First-principles data

When MgCu2-type YbPt2 is calculated with TPSS (remark: doubtful: it includes the strain energy of another functional's geometry), the formation energy from the elements is -1.08 eV per atom.
When OsSe4 in C2/m, no. 12 is calculated with DFT (PBEsol), the cell volume per atom is 21.0 Å^3/atom.
When Pb2GaNbO6 in Fm-3m, no. 225 is calculated with MS2, the formation energy from the elements is -1.93 eV per atom.
When Au2SnSb in P4/mmm, no. 123 (under uniaxial strain of +0.8% in the [110] direction) is calculated with MS-PBEl, the calculated band-gap energy is 0.00 eV.
When ScAl3N4 in P-43m, no. 215 is calculated with hybrid DFT (HSE06), the calculated band-gap energy is 4.49 eV.
We ran MACE-MPA-0 (machine-learned potential) on Ag3Cd2AsO6 in C2/m and found that its GH is 28.73 GPa, its Hill Young's modulus EH is 78.58 GPa, its Hill-averaged Poisson ratio is 0.368, its vL (polycrystal) is 4.535 km s⁻¹, its transverse elastic wave velocity in the polycrystal is 2.074 km s⁻¹ and its elastic Debye temperature θD is 282.8 K.
When CTe2 (carbon ditelluride) in Pbcn, no. 60 is calculated with PBEsol0, the calculated band-gap energy is 2.03 eV.
When Pb2MgSn2Se5 in R-3m, no. 166 is calculated with hybrid DFT (HSE06), the calculated band-gap energy is 0.30 eV.